First-principles data

With DFT-r2SCAN, we obtain for ZnRuF7 in Imma, no. 74 a max. atomic moment of 1.57 Bohr magnetons, a saturation magnetisation μ_0M_s of 0.00 T and a lowest energy among non-FM spin configurations, referenced to FM of -2 meV per magnetic atom.
With DFT-r2SCAN, we obtain for Pt2NiGa in P4/mmm, no. 123 a calculated E_gap of 0.00 eV.
With DFT-r2SCAN, we obtain for Nb24O25 in P4/mmm, no. 123 a max. atomic moment of 0.80 Bohr magnetons, a saturation magnetisation μ_0M_s of 0.00 T, an absolute spin polarisation at the Fermi level of 0.00 % and a lowest energy among non-FM spin configurations, referenced to FM of -22 meV per magnetic atom.
Calculations on K3MoO5 in P3m1, no. 156 with r2SCAN+U yield a modulus of rigidity (G) of 14 GPa and an elastic modulus of 36 GPa.
Calculations on CsTi3InSn4 in P6/mmm, no. 191 with r2SCAN+rVV10 yield a crystal density of 6.37 g cm⁻³, a decomposition energy (negative if stable) of 149 meV per atom, a cohesive energy (E_coh) of 3.80 eV/atom and an electronic density of states at the Fermi level N(E_F) of 0.35 per eV per atom.
Calculations on ThAsI in Pnma, no. 62 with DFT-HSE06 yield a calculated E_gap of 1.23 eV.
Calculations on a Pb5Zr2Ti3O15(021) slab in Pmm2, no. 25 with DFT-r2SCAN yield a γ_surf of 1.00 J m⁻².
Calculations on ZnBe4S5 in P21, no. 4 with DFT-r2SCAN yield an electron DOS mass of 1.22 m₀, a density of states effective mass of holes m_dh of 1.64 m₀, a minimum energy separation to the next conduction band for states near the CBM of 0.00 eV, a minimum directional electron effective mass of 0.47 m₀, an effective electron mass m_n* in the direction of largest mass of 0.81 m₀ and a magnitude of the exchange splitting of the conduction band edge of 0.00 eV.
With DFT-r2SCAN, we obtain for MgTiN2 in P4/mmm, no. 123 a modulus of rigidity (G) of 180 GPa and an elastic modulus of 430 GPa.
With r2SCAN+rVV10, we obtain for Ga2AlN3 in Imm2, no. 44 a bulk elastic modulus of 204 GPa.
Calculations on Ga9Ge2SiBiAs5 in Cm, no. 8 with DFT-r2SCAN yield a formation energy from the elements of -0.16 eV/atom.
With DFT-r2SCAN, we obtain for SrReO4 in Cmcm, no. 63 (remark: the magnetic order is undecided) a max. atomic moment of 0.08 Bohr magnetons, a saturation magnetisation μ_0M_s of 0.03 T, an absolute spin polarisation at the Fermi level of 6 % and a lowest energy among non-FM spin configurations, referenced to FM of 1 meV per magnetic atom.
Calculations on Sc4Hf3ZrFe16 in P-43m, no. 215 with DFT-r2SCAN yield a formation energy from the elements of -0.22 eV/atom.
Calculations on Ge2O3(TeO3) in P31m, no. 157 with HSE06 with spin-orbit coupling where it matters, at 300 K yield a conduction-band DOS effective mass from HSE06 of 1.60 m₀.
With DFT-r2SCAN, we obtain for CaLu14W8TcO48 in P1, no. 1 a crystal density of 9.35 g cm⁻³, a decomposition energy (negative if stable) of 23 meV per atom, a cohesive energy (E_coh) of 6.89 eV/atom and an electronic density of states at the Fermi level N(E_F) of 0.00 per eV per atom.
Calculations on ZnIn2F6 in Pnma, no. 62 with HSEsol yield an atomic volume of 16.7 Å³ per atom.